Simulation summary

When BaCaS2 [P63/mmc] is calculated with DD-RSH-CAM, the theoretical band gap is 3.59 eV.